Calculated properties

When Ti4NbN5 in R-3m is calculated with PET-OMat-S (machine-learned potential) (remark: without LO-TO splitting), the highest Γ-point phonon frequency is 573 cm^-1.

We ran r²SCAN on ordered Ca0.5Sr0.5SnO3 in P4/mmm, #123 and found that its enthalpy of formation is -2.42 eV/atom.

We ran SCAN on HfZrW2O8 in C222 (remark: doubtful) and found that its DOS near EF (about ±0.4 eV) is 0.387 states/eV per atom.

When HfWTi2O8 in Pm (-4.5% uniaxial strain along [100]) is calculated with r²SCAN, the calculated bandgap energy is 0.00 eV.